Simulation summary

formula, space group, theory, electron effective mass m* [m_0]
Ge2ZnO2Cl2, C2/m, r2SCAN+rVV10, 0.63